Calculated properties

Within HSE06, IrNbTaHf in F-43m, No. 216 is found to have a bulk modulus K of 215 GPa.
V3W2 in I4/mmm was studied in r2SCAN-L, where its near-Fermi-level density of states (DOS, window half-width ≈ 0.2 eV) equals 1.092 states/eV per atom.